First-principles data

F2 on bare C-type (bixbyite) In2O3(111), coverage 0.56 per nm², intact by r2SCAN+rVV10 (remark: at best metastable, as a reacted form is lower in r2SCAN+rVV10) => shortest non-bonded adsorbate F to surface O distance 2.03 angstrom, largest change in F–F bond distance upon adsorption 0.153 angstrom